formula & space group & case & method & remark & result \\
\hline
Ga2Zn2ScY & P-3m1, trigonal & - & PBEsol & - & lowest Γ-point phonon frequency excluding acoustic modes (imaginary reported as negative) -77.37 cm⁻¹ \\
r-boron nitride & - & P = 3 GPa & r²SCAN+rVV10 & - & lowest Γ-point phonon frequency excluding acoustic modes (imaginary reported as negative) 747.4 cm⁻¹ \\
Sn8CoFe3 & P422, tetragonal & - & r2SCAN & - & lowest Γ-point phonon frequency excluding acoustic modes (imaginary reported as negative) 72.97 cm⁻¹ \\
CuAgCa & P4/nmm, tetragonal & - & MACE-MPA-0 (machine-learned potential) & - & lowest Γ-point phonon frequency excluding acoustic modes (imaginary reported as negative) 83.88 cm⁻¹ \\
AlGa3Te6 & P1 & - & HSE06 & - & lowest Γ-point phonon frequency excluding acoustic modes (imaginary reported as negative) 38.55 cm⁻¹ \\
Ba4AsTe2I & I4/mmm, tetragonal & - & PET-OMAD-S (machine-learned potential) & - & lowest Γ-point phonon frequency excluding acoustic modes (imaginary reported as negative) 34.44 cm⁻¹ \\
trinickel aluminide (Ni3Al) & I4/mmm, tetragonal & - & r2SCAN & - & lowest Γ-point phonon frequency excluding acoustic modes (imaginary reported as negative) 200.8 cm⁻¹ \\
Ga2ZnRu & P4/mmm, tetragonal & - & r2SCAN & doubtful: it relaxed to a cell whose proportions differ from the given one's by over 8% & lowest Γ-point phonon frequency excluding acoustic modes (imaginary reported as negative) 103.7 cm⁻¹ \\
iron diboride (FeB2) & Pnma, orthorhombic & P = 20 GPa & PBEsol & - & lowest Γ-point phonon frequency excluding acoustic modes (imaginary reported as negative) 276.7 cm⁻¹; mean phonon thermal conductivity κ_ph at a temperature of 300 K 75.07 W/m-K; average lattice thermal conductivity of the isotopically pure crystal at room temperature 78.47 W/m-K \\
yttrium tantalate (YTaO4) & C2/m, monoclinic & - & PBEsol & - & lowest Γ-point phonon frequency excluding acoustic modes (imaginary reported as negative) 47.32 cm⁻¹; orientationally averaged electronic relative permittivity ε_r,∞ 4.070; mean phonon thermal conductivity κ_ph at a temperature of 300 K 6.453 W/m-K; average lattice thermal conductivity of the isotopically pure crystal at room temperature 6.456 W/m-K; n_avg (long-wavelength limit, mean over directions) 2.018 \\
NiHfP & P-6m2, hexagonal & +2.4% biaxial strain in (0001), no Poisson relaxation & HSE06 & - & lowest Γ-point phonon frequency excluding acoustic modes (imaginary reported as negative) 131.7 cm⁻¹ \\
WDyO4 & Cmmm, orthorhombic & - & PET-OMat-S (machine-learned potential) & - & lowest Γ-point phonon frequency excluding acoustic modes (imaginary reported as negative) -48.30 cm⁻¹ \\